Calculated properties

According to r²SCAN, delafossite LaCuO$_2$ [R$\bar{3}$m, rhombohedral] (+0.8% equibiaxial strain in (10$\bar{1}$0)) has a calculated electronic band gap of 2.76 eV.